We ran r2SCAN+rVV10 with HSE06 band edges on a vertical BiOBr/Bi2Te3 heterostructure of monolayers (remark: this method failed a lab check: barrier for holes) and found that its valence band offset ΔE_v (positive if lower in BiOBr) is 2.33 eV.